{"formula": "wurtzite GeSi", "sg": "#186", "xc": "r2SCAN", "largest linear electro-optic coefficient [pm/V]": 0.07, "maximum electro-optic figure of merit n³r [pm/V]": 3.31, "maximum electro-optic figure of merit n³r/ε (ε along the field) [pm/V]": 0.25}